Relaxed structures from a DFT study of these cases:
- an O vacancy with added S near the interface of amorphous SiO2 on amorphous InGaZnO4
- an O vacancy near the interface of amorphous SiO2 on amorphous InGaZnO4

They can include metastable forms and reference structures, such as a clean host or a free molecule. Learned potentials proposed many of the starting structures, and made any amorphous part.

A periodic cell (Ga20In20O149SSi35Zn20, charge +3, net moment 1 μB), relaxed in r2SCAN:
245
Lattice="11 0 0 0 11 0 0 0 26.3236" pbc="T T T"
Si 9.358 10.094 0.124
O 7.659 9.957 0.254
O 4.679 10.221 0.303
O 6.73 1.854 0.402
Zn 8.863 2.121 0.521
Zn 0.515 5.724 0.485
O 1.603 7.408 0.535
O 9.807 0.529 0.615
O 4.669 3.711 0.575
Ga 6.279 0.125 0.733
O 2.123 2.463 0.713
O 1.98 10.34 0.803
In 5.467 5.754 0.924
O 9.62 5.959 0.934
O 10.077 8.991 1.106
O 6.696 7.434 1.162
In 8.727 7.518 1.816
Ga 0.915 8.712 1.847
Zn 3.001 3.856 1.903
In 1.738 0.96 2.128
O 9.109 3.266 2.069
O 1.096 4.723 2.174
O 4.278 5.391 2.645
Zn 4.562 9.383 2.582
O 6.062 10.893 2.564
Ga 10.717 3.616 2.822
O 2.64 8.46 2.832
O 10.908 7.497 3.094
O 6.039 2.904 3.151
O 0.674 10.245 3.186
O 3.46 10.924 3.238
Zn 7.885 2.551 3.291
O 0.462 2.036 3.393
O 3.133 2.564 3.429
O 8.201 8.631 3.506
Zn 3.588 6.958 3.638
Zn 7.588 10.414 3.642
O 7.028 5.625 3.747
In 4.909 1.318 3.764
Ga 5.534 4.554 3.769
Zn 0.786 5.929 3.805
Ga 2.233 9.846 4.143
O 8.554 0.989 4.223
O 5.068 8.18 4.153
O 10.35 4.541 4.465
Zn 6.822 7.469 4.513
In 10.651 0.587 4.689
In 9.89 8.236 4.785
O 2.37 6.146 4.932
Ga 2.562 2.179 5.152
In 8.405 5.056 5.274
O 1.772 0.519 5.396
O 4.768 4.579 5.444
O 6.265 10.378 5.451
O 7.271 3.308 5.614
O 8.401 7.066 5.727
O 2.679 8.968 5.695
O 4.328 1.754 5.785
O 10.578 9.835 5.87
Zn 4.81 8.937 6.043
O 0.092 6.987 6.1
O 1.899 3.541 6.267
Zn 10.91 3.734 6.262
Ga 3.16 4.989 6.268
S 7.675 10.21 6.306
In 8.162 1.635 6.435
O 10.259 1.898 6.362
Ga 1.843 7.465 6.427
Ga 5.658 3.557 6.755
O 6.004 7.737 7.089
O 9.401 4.772 7.228
In 2.042 10.477 7.26
O 2.986 6.398 7.441
Ga 4.545 0.929 7.552
O 6.156 1.834 7.622
Ga 10.035 6.517 7.559
O 4.239 10.108 7.589
O 6.539 4.875 7.802
Zn 10.484 9.376 7.772
O 4.009 3.905 7.872
Ga 7.428 8.55 7.878
O 2.794 1.282 8.116
O 1.414 8.576 8.067
O 9.179 8.037 8.256
Zn 10.46 1.63 8.41
Ga 2.407 3.036 8.419
O 8.537 2.229 8.509
Zn 5.487 6.491 8.461
O 0.353 10.942 8.518
Ga 7.952 4.042 8.664
O 0.577 3.235 8.782
O 0.364 6.092 8.807
In 2.232 6.991 9.399
Ga 6.733 1.49 9.48
O 6.912 9.248 9.521
O 4.265 7.675 9.561
O 4.999 0.721 9.716
Ga 10.786 4.62 9.739
In 4.779 9.628 9.749
Zn 4.821 4.116 9.821
O 8.95 4.958 9.922
O 6.605 3.294 10.024
O 3.126 3.041 10.227
Zn 0.931 9.766 10.168
O 6.261 6.177 10.454
O 3.482 5.559 10.553
O 2.835 10.132 10.758
O 7.616 0.749 10.918
In 3.111 1.137 10.947
O 10.247 10.416 10.865
In 8.32 9.664 11.004
O 1.36 8.038 11.086
Ga 7.925 5.921 11.205
Ga 4.732 6.768 11.339
O 9.793 2.6 11.423
O 0.548 5.002 11.367
Zn 2.379 4.279 11.531
O 8.935 7.386 11.664
Ga 10.538 0.956 11.866
In 7.78 2.676 11.883
O 1.26 1.609 11.955
O 4.773 8.542 12.07
In 0.144 6.944 12.377
O 5.721 2.615 12.546
O 7.641 4.694 12.558
Zn 10.59 3.897 12.679
In 2.712 8.953 12.786
O 7.564 9.518 12.938
O 3.602 1.117 13.033
O 4.545 5.754 13.065
O 9.91 0.1 13.437
O 2.184 6.881 13.399
O 2.444 4.171 13.456
Si 5.068 1.492 13.572
Zn 8.524 7.911 13.606
Ga 5.753 9.172 13.597
O 10.209 5.56 13.662
O 10.415 8.44 13.689
O 1.368 10.227 13.749
O 5.918 0.155 13.766
Zn 7.912 0.205 13.938
In 6.02 4.421 13.867
Si 3.096 5.623 13.91
In 1.848 1.999 13.976
O 8.203 2.136 14.035
O 10.844 2.702 14.169
Si 10.837 9.932 14.158
O 6.637 7.697 14.408
O 4.072 9.2 14.549
O 5.079 2.661 14.723
Si 9.45 2.584 15.014
Si 9.782 5.496 15.228
O 9.091 4.072 15.546
O 3.47 5.617 15.478
O 8.681 6.696 15.46
O 6.415 5.287 15.602
Si 7.03 6.743 15.684
O 10.379 10.06 15.717
O 2.329 1.98 15.895
O 0.09 5.694 16.126
Si 4.037 9.634 16.142
O 9.694 1.567 16.233
O 5.376 10.521 16.327
O 7.891 10.762 16.433
O 2.733 10.473 16.561
Si 9.501 0.02 16.677
O 4.435 3.673 17.003
Si 3.625 5.065 17.009
Si 2.494 0.988 17.14
O 6.65 7.429 17.08
O 4.186 8.377 17.122
Si 6.514 0.131 17.281
O 6.292 1.732 17.388
O 2.126 4.895 17.604
Si 0.621 5.495 17.638
Si 5.253 7.456 17.92
Si 4.967 2.497 17.97
O 4.505 6.031 17.972
O 1.197 1.018 18.09
O 3.778 1.4 18.058
O 9.905 10.769 18.202
O 0.626 6.975 18.288
O 10.616 4.527 18.459
O 6.503 10.483 18.759
Si 10.925 0.736 19.032
O 10.058 2.072 19.299
O 5.368 3.122 19.405
O 5.723 8.038 19.359
Si 1.162 7.372 19.749
O 2.634 8.047 19.653
Si 10.362 3.583 19.752
Si 5.867 9.565 19.936
O 4.34 9.943 20.335
O 0.395 0.056 20.404
O 3.152 4.101 20.399
O 0.175 8.43 20.47
O 1.28 6.031 20.634
O 0.695 3.497 20.652
Si 4.723 3.89 20.663
O 9.14 4.151 20.678
O 5.334 5.378 20.892
Si 3.347 8.8 20.905
Si 1.786 4.576 21.093
Si 0.636 9.748 21.308
O 6.699 9.703 21.305
O 2.189 9.555 21.742
O 4.086 7.657 21.807
O 4.945 3.021 22.008
Si 5.054 6.399 22.115
Si 8.839 3.959 22.253
O 7.532 3.055 22.505
O 6.505 6.969 22.514
O 1.958 4.65 22.695
O 10.811 9.892 22.668
O 6.052 0.835 22.813
Si 6.729 10.368 22.801
O 10.175 3.368 22.95
O 8.935 8.06 22.88
Si 6.104 2.429 22.958
O 8.593 5.397 23.046
O 8.308 10.625 23.094
Si 7.915 6.877 23.247
O 4.409 5.522 23.353
Si 9.442 9.528 23.391
Si 2.963 4.985 23.896
O 6.064 9.451 23.948
O 5.784 2.847 24.501
Si 10.602 3.347 24.512
O 0.762 2.247 24.771
O 3 3.611 24.786
O 2.399 6.25 24.764
O 7.667 6.908 24.867
O 9.721 9.544 24.979
O 10.947 4.823 25.134
O 2.878 9.014 25.11
O 3.022 0.839 25.196
O 9.153 3.082 25.248
Si 2.257 2.295 25.41
In 8.752 5.182 25.583
In 6.253 8.379 25.638
Si 2.802 7.492 25.721
Si 3.123 10.39 25.956
Si 5.96 3.174 26.065
O 4.362 7.225 26.2
O 6.914 4.496 26.297

A periodic cell (Ga20In20O149SSi35Zn20, charge +4), relaxed in r2SCAN:
245
Lattice="11 0 0 0 11 0 0 0 26.3236" pbc="T T T"
Si 9.335 10.134 0.122
O 7.628 9.968 0.276
O 6.636 1.875 0.401
Zn 0.529 5.709 0.36
O 4.515 10.295 0.477
Zn 8.786 2.166 0.563
O 2.067 2.575 0.645
O 4.604 3.783 0.57
O 1.651 7.371 0.565
Ga 6.224 0.131 0.695
O 9.722 0.567 0.669
O 9.654 5.988 0.847
In 5.461 5.79 0.895
O 1.817 10.379 0.871
O 6.747 7.417 1.131
O 10.106 9.032 1.077
In 8.769 7.51 1.796
Ga 0.887 8.645 1.787
Zn 2.992 3.985 1.853
O 9.056 3.412 2.026
In 1.747 1.135 2.064
O 1.118 4.793 2.11
Zn 4.395 9.577 2.486
O 6.028 0.039 2.563
Ga 10.688 3.74 2.733
O 4.308 5.567 2.659
O 2.484 8.618 2.894
O 10.854 7.452 2.996
O 6.021 3.177 3.073
O 3.293 0.08 3.203
O 0.324 2.06 3.199
O 3.027 2.688 3.379
Zn 7.864 2.85 3.361
O 8.293 8.798 3.39
In 4.85 1.553 3.509
Zn 7.67 10.604 3.497
Zn 3.571 7.135 3.592
Zn 0.88 6.001 3.735
Ga 5.631 4.818 3.782
O 7.117 5.921 3.76
O 0.311 10.035 3.793
O 5.038 8.421 4.029
O 8.493 1.207 4.233
Ga 2.133 10.018 4.252
O 10.384 4.725 4.372
Zn 6.852 7.791 4.36
In 10.624 0.815 4.713
In 10.019 8.451 4.66
O 2.39 6.314 4.93
Ga 2.632 2.227 5.187
In 8.523 5.419 5.309
O 1.705 0.643 5.449
O 7.399 3.674 5.439
O 4.834 4.782 5.447
O 6.87 10.194 5.411
O 4.411 1.743 5.555
O 8.372 7.458 5.799
O 2.712 9.143 5.759
Zn 4.833 9.021 5.899
O 9.425 10.176 5.869
Zn 0.045 3.978 6.134
O 0.15 7.32 6.095
O 10.272 2.202 6.234
O 1.993 3.693 6.168
Ga 3.191 5.137 6.231
In 8.182 1.952 6.297
Ga 1.93 7.646 6.482
S 7.983 10.364 6.492
Ga 5.814 3.883 6.74
O 5.955 7.847 7.029
O 9.612 5.001 7.159
O 6.301 2.167 7.344
O 4.45 10.301 7.315
Ga 4.785 1.126 7.352
O 3.12 6.555 7.429
In 2.225 10.623 7.541
Ga 10.309 6.673 7.634
Ga 7.648 8.277 7.624
O 6.732 5.111 7.81
O 3.063 1.538 7.921
O 4.161 4.163 7.928
O 0.318 0.136 8.136
Zn 10.64 1.859 8.216
Zn 5.186 6.534 8.223
O 1.514 8.665 8.162
O 8.671 2.337 8.411
O 9.35 8.047 8.364
Ga 2.647 3.182 8.565
Ga 8.026 4.135 8.719
Zn 10.672 9.456 8.71
O 0.794 3.348 8.82
O 0.541 6.184 8.913
O 5.522 0.698 9.316
O 7.079 9.064 9.301
In 5.04 9.6 9.274
Ga 7.197 1.481 9.438
In 2.308 7.223 9.551
O 4.398 7.702 9.615
Ga 10.897 4.674 9.777
Zn 5.08 4.263 9.943
O 6.824 3.254 9.992
O 9.05 5.006 9.952
O 3.131 10.432 9.994
O 3.432 3.06 10.314
O 3.358 5.685 10.613
O 6.151 5.909 10.634
O 10.346 10.046 10.583
O 8.143 0.618 10.802
In 3.945 1.134 10.855
In 8.371 9.32 10.912
Zn 1.425 10.138 10.973
Ga 7.877 5.727 11.317
O 9.819 2.6 11.434
O 0.628 4.956 11.416
O 1.568 8.196 11.406
Ga 10.249 0.782 11.527
Ga 4.687 6.73 11.453
Zn 2.511 4.252 11.585
O 8.895 7.213 11.695
O 1.123 0.922 11.752
O 5.746 1.766 12.034
In 7.771 2.564 11.981
O 4.594 8.369 12.337
In 0.164 6.83 12.4
O 7.487 4.521 12.667
Zn 10.791 3.746 12.752
O 7.448 9.33 12.777
O 3.608 0.826 12.955
O 4.429 5.552 13.132
O 9.819 10.841 13.166
In 2.681 8.595 13.332
Si 5.111 1.277 13.487
O 2.325 3.97 13.467
O 10.175 5.415 13.633
O 2.029 6.63 13.613
Zn 8.467 7.796 13.621
O 10.373 8.277 13.687
Ga 5.701 9.043 13.723
Zn 7.861 0.007 13.764
In 1.724 1.356 13.84
O 1.282 10.09 13.906
O 8.207 1.907 13.998
Si 2.998 5.362 14.008
O 5.888 10.925 13.963
O 10.86 2.409 14.128
In 5.917 4.316 14.083
Si 10.688 9.804 14.102
O 5.183 2.498 14.492
O 6.697 7.677 14.558
O 4.058 9.014 14.83
Si 9.455 2.395 14.967
Si 9.778 5.34 15.209
O 9.09 3.897 15.447
O 3.447 5.464 15.547
O 8.704 6.548 15.511
O 10.109 9.961 15.6
O 2.351 1.66 15.714
O 6.398 5.256 15.742
Si 7.074 6.678 15.819
O 0.097 5.511 16.101
O 9.622 1.442 16.241
Si 3.995 9.513 16.405
O 5.276 10.461 16.534
O 7.796 10.649 16.609
Si 9.391 10.91 16.704
O 2.634 10.277 16.771
O 4.38 3.566 17.019
Si 2.442 0.881 17.104
Si 3.617 4.97 17.097
O 6.699 7.359 17.221
Si 6.449 0.061 17.441
O 4.197 8.259 17.365
O 6.251 1.661 17.527
Si 0.581 5.4 17.642
O 2.111 4.872 17.694
O 1.119 1.097 17.998
Si 4.887 2.411 18.013
O 3.691 1.325 18.056
O 4.557 5.893 18.053
Si 5.305 7.322 18.074
O 9.961 10.644 18.171
O 0.494 6.896 18.263
O 10.581 4.409 18.44
O 6.451 10.411 18.92
Si 10.923 0.686 18.98
O 9.995 1.968 19.315
O 5.229 3.061 19.456
O 5.754 7.912 19.52
Si 10.312 3.485 19.742
Si 0.994 7.316 19.735
O 2.498 7.924 19.679
Si 5.788 9.466 20.047
O 0.48 0.014 20.325
O 4.229 9.811 20.336
O 3.073 4.223 20.422
O 0.037 8.419 20.434
O 9.068 4.07 20.628
O 1.032 5.985 20.646
O 0.64 3.427 20.665
Si 4.623 3.889 20.683
O 5.346 5.328 20.933
Si 3.224 8.688 20.914
Si 1.664 4.579 21.099
Si 0.558 9.718 21.268
O 6.548 9.643 21.454
O 3.984 7.568 21.824
O 2.074 9.43 21.774
O 4.785 3.021 22.042
Si 5.013 6.364 22.126
Si 8.744 3.938 22.199
O 7.399 3.099 22.489
O 6.429 6.998 22.571
O 10.684 9.97 22.589
O 1.86 4.689 22.7
O 5.942 0.864 22.827
O 10.055 3.315 22.919
O 8.56 5.41 22.945
O 8.868 8.102 22.873
Si 6.609 10.402 22.887
Si 5.983 2.458 22.955
Si 7.89 6.873 23.2
O 8.19 10.652 23.165
O 4.369 5.492 23.369
Si 9.364 9.577 23.377
Si 2.908 4.982 23.869
O 5.929 9.583 24.11
O 5.689 2.869 24.508
Si 10.524 3.309 24.462
O 0.694 2.217 24.719
O 2.952 3.593 24.728
O 2.376 6.241 24.786
O 7.687 6.879 24.833
O 9.69 9.604 24.967
O 10.902 4.79 25.061
O 2.926 0.833 25.237
O 2.797 9.04 25.176
O 9.098 3.062 25.251
Si 2.183 2.311 25.357
In 8.725 5.159 25.561
In 6.327 8.334 25.611
Si 2.813 7.492 25.715
Si 3 10.409 26.025
Si 5.888 3.204 26.057
O 4.381 7.264 26.163
O 6.873 4.502 26.283

A periodic cell (Ga20In20O149SSi35Zn20, charge +2), relaxed in r2SCAN:
245
Lattice="11 0 0 0 11 0 0 0 26.3236" pbc="T T T"
O 6.893 4.439 0.009
Si 9.368 10.032 0.115
O 7.67 9.86 0.223
O 4.687 10.146 0.216
O 6.712 1.774 0.365
Zn 8.83 2.057 0.506
Zn 0.458 5.646 0.547
O 1.563 7.331 0.534
O 9.802 0.482 0.553
O 4.645 3.638 0.579
Ga 6.291 0.04 0.73
O 2.1 2.387 0.711
O 2.01 10.285 0.835
In 5.407 5.681 0.924
O 9.549 5.912 0.927
O 10.086 8.951 1.129
O 6.584 7.402 1.184
In 8.641 7.528 1.672
Zn 2.991 3.749 1.927
Ga 0.944 8.62 1.859
O 9.068 3.124 2.102
In 1.814 0.903 2.188
O 1.054 4.588 2.182
Zn 4.561 9.305 2.539
O 6.059 10.699 2.505
O 4.29 5.295 2.679
Ga 10.681 3.47 2.844
O 2.72 8.354 2.805
O 0.024 7.333 3.056
O 5.997 2.685 3.163
O 0.682 10.085 3.222
Zn 7.855 2.341 3.308
O 3.462 10.84 3.272
O 0.44 1.9 3.437
O 3.106 2.441 3.421
O 8.219 8.496 3.468
Zn 3.652 6.887 3.717
Ga 5.501 4.334 3.769
O 7.019 5.406 3.752
Zn 0.831 5.746 3.848
Zn 7.429 10.208 3.84
In 5.008 1.06 3.977
Ga 2.268 9.723 4.134
O 8.535 0.774 4.225
Zn 6.781 7.278 4.208
O 5.113 8.172 4.188
O 10.315 4.41 4.468
In 10.596 0.409 4.71
In 9.973 8.034 4.669
O 2.425 6 4.945
Ga 2.465 2.075 5.118
In 8.363 4.862 5.307
O 6.199 10.788 5.305
O 1.692 0.397 5.427
O 4.772 4.46 5.452
O 7.238 3.114 5.633
O 8.317 6.981 5.615
O 2.665 8.877 5.686
O 4.179 1.723 5.826
O 10.113 9.671 5.853
Zn 5.168 9.171 6.007
O 0.146 6.812 6.072
Zn 10.821 3.435 6.229
In 7.867 1.225 6.326
O 1.819 3.418 6.295
Ga 3.174 4.825 6.33
O 10.053 1.672 6.352
Ga 1.937 7.322 6.397
Ga 5.684 3.502 6.797
O 6.068 7.799 7.127
O 9.42 4.58 7.169
Ga 7.85 7.88 7.176
In 2.118 10.332 7.261
O 3.125 6.308 7.438
Ga 4.497 0.934 7.504
Ga 10.358 6.133 7.643
O 4.293 10.093 7.593
O 6.098 1.772 7.685
O 6.6 4.883 7.72
Zn 10.508 9.111 7.748
S 8.216 10.127 7.759
O 3.974 3.766 7.864
O 1.421 8.353 7.993
O 2.811 1.149 8.242
O 9.321 7.531 8.235
Zn 10.34 1.353 8.354
O 0.413 10.724 8.394
O 8.472 2.091 8.549
Ga 2.321 2.898 8.454
Zn 5.479 6.551 8.457
Ga 7.976 3.943 8.612
O 0.628 5.591 8.823
O 0.499 2.904 8.885
O 7.295 10.236 9.16
In 2.256 6.877 9.395
Ga 6.84 1.383 9.589
O 4.243 7.751 9.561
Zn 4.811 4.02 9.804
O 8.971 4.95 9.849
In 4.627 9.699 9.798
O 6.618 3.302 9.933
O 5.088 0.682 9.997
Ga 10.757 4.253 9.967
Zn 0.97 9.84 10.146
O 3.093 3.067 10.225
O 6.355 6.472 10.353
O 3.637 5.558 10.544
O 10.368 10.756 10.721
In 8.544 9.847 10.948
O 2.786 10.241 10.86
O 1.342 8.072 10.961
In 3.218 1.233 11.115
Ga 7.995 6.065 11.067
O 7.804 0.95 11.185
O 9.906 2.916 11.371
O 0.612 5.083 11.414
Ga 4.812 6.833 11.353
Zn 2.447 4.348 11.546
O 9.03 7.537 11.503
Ga 10.625 1.23 11.836
In 7.789 3.001 11.812
O 1.34 1.83 12.047
O 4.776 8.645 12.037
In 0.148 7.055 12.318
O 5.728 2.706 12.398
O 7.568 4.963 12.5
O 7.53 9.576 12.686
Zn 10.748 4.077 12.841
In 2.727 9.062 12.817
O 4.567 5.89 13.087
O 3.651 1.257 13.167
O 9.906 0.248 13.284
Zn 7.887 0.472 13.351
O 2.186 7.018 13.374
O 2.459 4.321 13.48
Zn 8.493 8.038 13.496
Ga 5.767 9.367 13.541
Si 5.168 1.71 13.598
O 10.362 8.598 13.56
O 5.973 0.288 13.68
O 10.181 5.748 13.677
O 1.34 10.327 13.707
O 8.237 2.342 13.913
In 5.984 4.403 13.921
Si 3.118 5.777 13.916
In 1.945 2.178 14.083
Si 10.791 10.081 14.065
O 10.859 2.787 14.211
O 6.696 7.946 14.388
O 4.089 9.353 14.527
O 5.175 2.704 14.84
Si 9.418 2.706 14.99
Si 9.736 5.648 15.243
O 9.067 4.203 15.52
O 6.373 5.504 15.531
O 3.426 5.777 15.496
O 8.662 6.853 15.496
O 10.294 10.199 15.602
Si 7.005 6.94 15.651
O 2.128 2.243 16.044
O 0.05 5.803 16.146
Si 4.033 9.838 16.109
O 9.58 1.671 16.206
O 5.381 10.691 16.317
O 2.731 10.717 16.454
Si 9.459 0.113 16.647
O 7.878 10.784 16.615
Si 3.596 5.214 17.024
O 6.569 7.623 17.036
O 4.45 3.868 17.072
O 4.114 8.599 17.129
Si 2.495 1.176 17.173
Si 6.497 0.266 17.323
O 6.351 1.877 17.408
O 2.097 4.999 17.615
Si 0.586 5.568 17.648
Si 5.016 2.646 17.942
Si 5.183 7.646 17.888
O 3.833 1.542 18.02
O 4.423 6.236 17.97
O 10.032 10.825 18.116
O 1.307 1.106 18.256
O 0.585 7.032 18.337
O 10.585 4.579 18.458
O 6.362 10.66 18.824
Si 10.953 0.782 19.041
O 10.039 2.1 19.286
O 5.663 8.174 19.347
O 5.416 3.203 19.416
Si 10.333 3.614 19.734
O 2.602 8.12 19.705
Si 1.148 7.405 19.79
Si 5.805 9.676 19.971
O 0.324 0.07 20.432
O 3.136 4.074 20.382
O 0.141 8.43 20.53
O 4.295 10.014 20.466
O 0.665 3.525 20.633
Si 4.712 3.917 20.66
O 9.119 4.173 20.684
O 1.312 6.051 20.653
O 5.264 5.425 20.907
Si 3.303 8.849 20.979
Si 1.78 4.573 21.077
O 6.695 9.744 21.317
Si 0.582 9.771 21.338
O 2.127 9.587 21.808
O 4.034 7.686 21.869
O 4.939 3.043 22.006
Si 4.995 6.418 22.148
Si 8.82 3.95 22.254
O 7.523 3.03 22.496
O 6.457 6.962 22.549
O 1.946 4.596 22.681
O 10.733 9.92 22.681
O 6.017 0.835 22.839
Si 6.678 10.359 22.831
O 10.158 3.365 22.95
O 8.892 8.031 22.89
Si 6.085 2.43 22.955
O 8.545 5.373 23.08
O 8.243 10.587 23.213
Si 7.868 6.86 23.276
O 4.369 5.512 23.377
Si 9.399 9.492 23.423
Si 2.927 4.936 23.896
O 5.968 9.421 23.931
O 5.772 2.858 24.496
Si 10.575 3.303 24.515
O 2.33 6.197 24.746
O 0.734 2.202 24.762
O 2.968 3.562 24.788
O 7.617 6.89 24.899
O 9.751 9.434 24.994
O 2.821 8.952 25.11
O 2.984 0.779 25.179
O 9.118 3.026 25.234
O 10.913 4.769 25.164
Si 2.227 2.237 25.411
In 8.71 5.124 25.563
In 6.141 8.348 25.626
Si 2.744 7.427 25.709
Si 3.107 10.332 25.943
Si 5.943 3.114 26.073
O 4.306 7.143 26.174

A periodic cell (Ga20In20O149SSi35Zn20), relaxed in r2SCAN:
245
Lattice="11 0 0 0 11 0 0 0 26.3236" pbc="T T T"
Si 9.325 10.091 0.076
O 4.742 10.304 0.054
O 7.632 9.99 0.156
O 9.785 0.565 0.381
O 6.721 1.906 0.387
Zn 0.467 5.795 0.548
O 1.557 7.485 0.516
Zn 8.84 2.145 0.551
O 4.639 3.773 0.564
Ga 6.276 0.169 0.711
O 2.152 2.515 0.71
O 2.085 10.434 0.805
In 5.423 5.816 0.951
O 9.568 6.051 0.97
O 6.672 7.482 1.134
O 10.02 9.065 1.152
In 8.665 7.595 1.893
Ga 0.917 8.748 1.891
Zn 3.009 3.886 1.959
O 9.052 3.262 2.1
In 1.886 1.024 2.184
O 1.073 4.751 2.164
O 6.049 10.814 2.472
O 4.288 5.422 2.675
Zn 4.615 9.417 2.692
Ga 10.683 3.637 2.814
O 2.687 8.48 2.831
O 5.973 2.863 3.132
O 10.929 7.517 3.083
O 0.719 10.27 3.15
O 0.431 2.039 3.305
O 3.494 10.949 3.31
O 3.136 2.536 3.418
Zn 7.839 2.547 3.37
O 8.163 8.614 3.627
Zn 3.655 7.013 3.723
Ga 5.554 4.527 3.785
O 7.006 5.667 3.812
Zn 0.801 5.941 3.842
Zn 7.409 10.352 3.851
In 5.009 1.236 4.009
O 8.548 0.914 4.193
O 5.114 8.25 4.231
Ga 2.244 9.868 4.153
O 10.309 4.611 4.406
In 10.638 0.606 4.635
Zn 6.808 7.447 4.757
In 9.926 8.197 4.802
O 2.386 6.203 4.925
Ga 2.529 2.218 5.15
O 6.135 10.907 5.238
In 8.377 5.035 5.336
O 1.731 0.563 5.413
O 4.757 4.634 5.435
O 7.261 3.275 5.5
O 2.643 9.052 5.713
O 8.489 7.043 5.819
O 10.426 9.878 5.803
O 4.21 1.878 5.931
Zn 5.098 9.342 5.974
O 1.784 3.627 6.076
O 0.188 7.031 6.114
O 10.16 1.924 6.239
Zn 10.855 3.726 6.181
Ga 3.093 4.973 6.238
In 7.989 1.469 6.272
Ga 1.918 7.548 6.479
Ga 5.571 3.573 6.775
O 6.093 7.824 6.931
O 9.47 4.788 7.217
In 2.086 10.524 7.285
O 3.126 6.456 7.394
O 6.141 1.965 7.605
Ga 10.126 6.532 7.556
O 4.268 10.153 7.574
Ga 4.595 0.974 7.7
O 6.55 4.926 7.706
Zn 10.13 9.71 7.728
O 3.888 4 7.783
S 7.941 10.584 7.824
Zn 5.175 6.437 8.049
Ga 7.471 8.354 8.004
Zn 10.485 1.704 8.246
O 1.544 8.609 8.164
O 9.269 7.973 8.313
O 0.387 0.007 8.432
O 2.855 1.297 8.372
O 8.613 2.298 8.377
Ga 2.537 3.095 8.63
Ga 7.941 4.037 8.614
O 0.46 6.034 8.776
O 0.69 3.211 8.858
Ga 7.03 1.306 9.352
In 2.264 6.993 9.422
O 4.382 7.546 9.503
O 5.195 0.612 9.676
Ga 10.784 4.601 9.71
In 4.867 9.524 9.746
O 6.883 8.687 9.76
O 8.947 4.97 9.885
O 6.836 3.13 9.961
Zn 0.986 9.672 9.997
O 3.36 3.088 10.383
Zn 5.171 3.876 10.576
O 3.243 5.7 10.746
O 6.13 5.696 10.732
O 2.914 10.067 10.701
O 10.325 10.287 10.79
O 7.764 0.601 10.941
In 3.183 1.08 10.894
In 8.402 9.503 10.933
O 1.352 8.039 11.123
Ga 7.908 5.759 11.282
Ga 4.704 6.687 11.341
O 9.814 2.528 11.372
O 0.483 4.949 11.375
Zn 2.319 4.257 11.584
Ga 10.582 0.875 11.727
O 8.921 7.238 11.706
In 7.798 2.558 11.847
O 1.298 1.551 11.869
O 4.765 8.455 12.051
O 5.682 2.577 12.272
In 0.165 6.885 12.38
Zn 10.497 3.844 12.655
O 7.744 4.535 12.672
In 2.701 8.905 12.73
O 7.587 9.417 12.868
O 3.606 1.138 12.998
O 4.551 5.644 13.14
O 9.944 0.054 13.331
O 2.184 6.851 13.434
O 5.928 0.148 13.536
Si 5.107 1.555 13.469
O 2.399 4.141 13.513
Ga 5.765 9.175 13.522
Zn 7.921 0.17 13.648
Zn 8.52 7.844 13.602
O 10.24 5.511 13.685
O 10.411 8.398 13.671
O 1.382 10.178 13.743
In 1.869 1.972 13.929
In 6.024 4.241 13.946
Si 3.092 5.584 13.939
O 8.208 2.048 14.03
O 10.838 2.65 14.133
Si 10.837 9.9 14.1
O 6.628 7.731 14.447
O 4.089 9.217 14.496
O 5.169 2.522 14.733
Si 9.457 2.521 14.983
Si 9.759 5.437 15.221
O 9.079 4.006 15.533
O 3.389 5.644 15.529
O 8.661 6.641 15.451
O 6.372 5.29 15.611
Si 7.006 6.729 15.677
O 10.349 10.043 15.657
O 2.145 1.986 15.905
Si 4.066 9.683 16.067
O 9.714 1.541 16.236
O 0.047 5.65 16.153
O 5.389 10.6 16.238
O 2.746 10.491 16.502
O 7.896 10.741 16.497
Si 9.5 10.992 16.647
Si 3.586 5.106 17.043
Si 2.478 0.994 17.099
O 4.401 3.732 17.059
O 6.67 7.4 17.103
O 4.244 8.453 17.087
Si 6.503 0.178 17.237
O 6.318 1.779 17.389
O 2.095 4.923 17.677
Si 0.581 5.487 17.654
Si 4.964 2.515 17.931
Si 5.258 7.494 17.9
O 3.791 1.402 17.98
O 4.448 6.106 17.992
O 1.264 0.962 18.167
O 9.956 10.728 18.166
O 0.552 6.982 18.287
O 10.581 4.524 18.493
O 6.414 10.528 18.72
Si 10.94 0.699 19.02
O 10.073 2.042 19.285
O 5.345 3.072 19.413
O 5.705 8.076 19.354
O 2.581 8.1 19.608
Si 1.134 7.375 19.726
Si 10.336 3.552 19.76
Si 5.834 9.61 19.908
O 4.309 9.963 20.348
O 0.332 0.026 20.426
O 3.117 4.016 20.425
O 0.143 8.395 20.497
O 1.318 6.023 20.581
O 0.653 3.502 20.686
Si 4.697 3.841 20.66
O 9.099 4.092 20.68
O 5.273 5.346 20.861
Si 3.312 8.81 20.876
Si 1.768 4.569 21.093
Si 0.601 9.722 21.322
O 6.702 9.791 21.251
O 4.037 7.639 21.747
O 2.16 9.546 21.737
O 4.944 3 22.018
Si 5.016 6.393 22.066
Si 8.81 3.957 22.265
O 6.476 6.963 22.413
O 7.526 3.024 22.526
O 1.926 4.708 22.689
O 10.793 9.853 22.691
O 8.892 8.04 22.823
Si 6.723 10.364 22.785
O 6.046 0.831 22.892
Si 6.092 2.431 22.996
O 10.154 3.417 22.982
O 8.534 5.405 22.999
O 8.302 10.604 23.11
Si 7.852 6.878 23.209
O 4.383 5.55 23.328
Si 9.415 9.477 23.395
O 6.057 9.355 23.835
Si 2.931 5.049 23.892
O 5.765 2.908 24.513
Si 10.566 3.44 24.553
O 2.376 6.333 24.73
O 0.732 2.351 24.801
O 2.975 3.682 24.777
O 7.583 6.922 24.818
O 9.694 9.406 24.976
O 2.977 0.913 25.117
O 10.905 4.929 25.148
O 2.832 9.078 25.073
O 9.124 3.178 25.292
Si 2.239 2.364 25.417
In 8.705 5.269 25.632
In 6.191 8.453 25.636
Si 2.761 7.569 25.711
Si 3.142 10.47 25.892
Si 5.941 3.229 26.087
O 4.314 7.284 26.196
O 6.879 4.56 26.32
